Within linear response in r2SCAN, LaPtCuSn₂ [P2₁/m] is found to have an electron-phonon coupling λ in r2SCAN of 0.47. Within Boltzmann equation in r2SCAN+rVV10, with Au's mass set to 74, AuGeAs [C2] (temperature: 300, grain: 20, mass of: Au, mass: 74.0) is found to have a mean lattice thermal conductivity at 300 K by the Boltzmann equation in r2SCAN, with one element's mass changed of 23.04 W/(m K), a lattice thermal conductivity in its best direction at 300 K by the Boltzmann equation in r2SCAN, with one element's mass changed of 29.66 W/(m K), a lattice thermal conductivity in its worst direction at 300 K by the Boltzmann equation in r2SCAN, with one element's mass changed of 11.90 W/(m K), a ratio of the best direction's lattice thermal conductivity to the worst's at 300 K by the Boltzmann equation in r2SCAN, with one element's mass changed of 2.49, a mean lattice thermal conductivity with one isotope of each element at 300 K by the Boltzmann equation in r2SCAN, with one element's mass changed of 23.56 W/(m K) and a mean width of the phonons, as a share of their frequency, at 300 K by the Boltzmann equation in r2SCAN, with one element's mass changed of 0.43 %. TmMn₆Al₆ [Imm2] was studied in DFT (r2SCAN), where its formation energy equals -0.3 eV/atom. Within hybrid DFT (HSE06), YAl3N4 [Cm] is found to have a formation energy of -1.3 eV/atom.